First-principles data

crystal; space group; functional; rigidity modulus [GPa]; elastic modulus [GPa]
Al14Zn3Ta2Si; C2/m; r2SCAN; 28; 77
Sn6Co4Te3S3; R3; r2SCAN; 57; 140
Y5CN4; I4/mmm; r2SCAN; 108; 264
Bi4Al3InNa2K2Sb12; Pm; r²SCAN+rVV10; 15; 38
AlAg2BO4; I-4; r2SCAN; 46; 127
Sr6PbFe4O10Cl6; P-4m2; r²SCAN+U; 19; 50
NiPbNa2O4; C2/c; r²SCAN+U; 62; 155
TiMg2GeO6; R3; r2SCAN; 97; 247
ZnSb2O4; P21/c; r²SCAN+rVV10; 17; 45
Sn2Ca6NF; Fm-3m; r2SCAN; 43; 100
Sc2Ge5Te9; P31m; r²SCAN+rVV10; 16; 41
SnBa2O2S2; I4/mmm; r²SCAN+rVV10; 40; 102